Simulation summary

Mg2Hg2Te3Se (Pm)
functional: PET-OMAD-S (machine-learned potential)
G_VRH: 10.26 GPa
Hill-averaged Young's modulus: 28.26 GPa
frequency of the highest optical mode at Γ in the computed cell: 270.8 cm-1
ΔH_mix relative to MgHgTe2 (Pmn21) and MgHgSe2 (Pmn21): -11.77 meV per atom
ν_VRH: 0.377
polycrystalline longitudinal elastic wave velocity vl: 2.970 km s⁻¹

Pb2Sn4S3Se3 (P-3m1)
functional: PBEsol
G_VRH: 31.95 GPa
Hill-averaged Young's modulus: 80.93 GPa
elastic stiffness c11: 98.58 GPa
elastic stiffness c12: 29.59 GPa
elastic stiffness c13: 45.24 GPa
elastic stiffness c33: 82.49 GPa